First-principles data

the reaction Al(CH3)2Cl* → Al(CH3)2* + Cl* on Al-terminated RuAl(100) precovered with 1.9 PF3 per nm², 1.07 nm² cell by rev-vdW-DF2 (remark: this method missed its lab check on clean surfaces' barriers) → transition-state energy referenced to the vapour-phase reactant -1.52 eV, TS energy shift, covered minus clean surface, gas-referenced -0.28 eV
elementary step SiI2* → SiI* + I* at the Co/Si-terminated (110) surface of CoSi2 by RPBE//rev-vdW-DF2 → transition-state energy referenced to the vapour-phase reactant -1.47 eV
the reaction CH3CH(CH3)OH* → CH3CH(CH3)O* + H* on Mo(110) precovered with 10.7 O per nm², 1.12 nm² cell by rev-vdW-DF2 (remark: this method missed its lab check on clean surfaces' barriers; the layer has a lower arrangement that the search missed; any barrier to entering the layer is left out) → transition-state energy referenced to the vapour-phase reactant -0.63 eV
reaction Ru(EtCp)2* → Ru(EtCp)* + (EtCp)* on Ru(0001) precovered with 3.8 CO per nm², 1.59 nm² cell by optB88-vdW//rev-vdW-DF2 (remark: the same calculation in rev-vdW-DF2 missed its lab check on clean surfaces' barriers; any barrier to entering the layer is left out; the saddle is mainly another motion than the bond's breaking) → transition-state energy referenced to the vapour-phase reactant -0.55 eV
loss of one H atom from adsorbed RhH(CO)4 to the Rh(111) surface, leaving Rh(CO)4* and H*, at a NH precoverage of 6.0 per nm², 1.01 nm² cell by rev-vdW-DF2 (remark: this method missed its lab check on clean surfaces' barriers; the layer rearranges into a higher form than its reference, and a lower one may exist; the top lies below the separated reactants or products) → transition-state energy referenced to the vapour-phase reactant -3.00 eV
SiCl4* → SiCl3* + Cl* step on Si-terminated TaSi2(10-12) at a CH3 precoverage of 6.5 nm⁻², 1.53 nm² cell by RPBE//rev-vdW-DF2 (remark: the surface itself rearranges; the barrier may be too low, as DFT didn't follow the whole path) → transition-state energy referenced to the vapour-phase reactant 1.51 eV
loss of one I atom from adsorbed CH3CH2I to the Ir(111) surface, leaving C2H5* and I*, at a PF3 precoverage of 2.9 per nm², 1.03 nm² cell by RPBE//rev-vdW-DF2 (remark: any barrier to entering the layer is left out) → transition-state energy referenced to the vapour-phase reactant 0.76 eV
reaction Pt(CH3)3(Cp)* → Pt(CH2)(CH3)2(Cp)* + H* on Si-terminated PtSi(011) (axes b < a < c) precovered with 5.7 I per nm², 1.58 nm² cell by rev-vdW-DF2 (remark: this method missed its lab check on clean surfaces' barriers) → transition-state energy referenced to the vapour-phase reactant 1.92 eV
the reaction SiH3N(CH3)2* → N(CH3)2* + SiH3* on Ni/Si-terminated NiSi(111) precovered with 1.3 iPr-amd per nm², 1.54 nm² cell, iPr-amd: N,N'-diisopropylacetamidinate by r2SCAN+rVV10//rev-vdW-DF2 (remark: the same calculation in rev-vdW-DF2 missed its lab check on clean surfaces' barriers; only an estimate, as no saddle converged) → transition-state energy referenced to the vapour-phase reactant -0.72 eV
MoSi2(112) surface reaction MoF5* → MoF4* + F* (tetragonal structure, Si-terminated slab, 14.5 at./nm² of preadsorbed F), 1.24 nm² cell by r2SCAN+rVV10//rev-vdW-DF2 (remark: the same calculation in rev-vdW-DF2 missed its lab check on clean surfaces' barriers; the layer has a lower arrangement that the search missed; the surface itself rearranges; counts from the reactant's rearranged layer; the top may be too high, as its layer is in a higher form than the reactant's; may include a further rebuilding of the surface) → transition-state energy referenced to the vapour-phase reactant -0.04 eV
the reaction Ni(tmeda)Cl2* → NiCl2* + tmeda* on Al/Ni-terminated NiAl(110) precovered with 5.5 C2H5 per nm², 1.64 nm² cell, tmeda: tetramethylethylenediamine by RPBE//rev-vdW-DF2 (remark: the layer has a lower arrangement that the search missed; the search may have missed a lower arrangement of the layer; any barrier to entering the layer is left out; DFT didn't follow the whole path; may be bound too weakly, as this method favours another spin) → transition-state energy referenced to the vapour-phase reactant 2.02 eV
Al(CH3)2Cl* → Al(CH3)Cl* + CH3* on F-precovered (11.9 nm⁻²) Al/Rh-terminated RhAl(110), 1.01 nm² cell by optB88-vdW//rev-vdW-DF2 (remark: the same calculation in rev-vdW-DF2 missed its lab check on clean surfaces' barriers; the layer has a lower arrangement that the search missed; the saddle has no imaginary mode on a rigid slab; the surface itself rearranges; the layer rearranges into a higher form than its reference, and a lower one may exist; may include a further rebuilding of the surface; any barrier to entering the layer is left out) → transition-state energy referenced to the vapour-phase reactant -1.68 eV
reaction Al(iPr-amd)(CH3)2* → Al(CH3)2* + iPr-amd* on Al-terminated Ni2Al3(10-11), iPr-amd: N,N'-diisopropylacetamidinate by RPBE//rev-vdW-DF2 (remark: the saddle has no imaginary mode on a rigid slab; the barrier may be far too high, as the path may not begin at the reactant's lowest pose; the saddle is mainly another motion than the bond's breaking) → transition-state energy referenced to the vapour-phase reactant 0.82 eV
SiI3OCH(CH3)2* dissociation to CH3CH(CH3)O* and SiI3* on the silicon-terminated (021) surface of C49-phase TiSi2 (a < c < b setting) by RPBE//rev-vdW-DF2 (remark: only an estimate, as no saddle converged; further bonds break past the saddle) → transition-state energy referenced to the vapour-phase reactant 1.04 eV
the reaction SiCl3CH3* → SiCl2CH3* + Cl* on Si-terminated Mo5Si3(110) by RPBE//rev-vdW-DF2 → transition-state energy referenced to the vapour-phase reactant 1.15 eV
RhCl(CO)2(ads) → Rh(CO)2(ads) + Cl(ads) on Si-terminated RhSi(011), MnP structure with axes b < a < c, at an I precoverage of 7.6 nm⁻², 1.58 nm² cell by r2SCAN+rVV10//rev-vdW-DF2 (remark: the same calculation in rev-vdW-DF2 missed its lab check on clean surfaces' barriers; any barrier to entering the layer is left out; the saddle is mainly another motion than the bond's breaking) → transition-state energy referenced to the vapour-phase reactant -0.18 eV